Computed values

According to hybrid DFT (HSE06), tetragonal Cs2AgCl7(010) surface in I4/mmm, #139 (15.1 Å film) has a computed Eg^dir of 1.809 eV.